DFT results

NaLiBa5CaN2 in Amm2
functional: GGA-PBEsol
mean Ca–neighbor distance (2 nearest neighbors): 2.364 angstrom